Calculated properties

As measured, SnCl2 (Pnma) has a density of 3.951 g/cm³ and a cohesive energy of 217 kcal/mol (298 K). When PbCl2-type SnCl₂ is calculated with r²SCAN+rVV10, the density is 4.01 g/cm³, the energy above competing phases is -232 meV/atom and the cohesive energy is 3.25 eV/atom.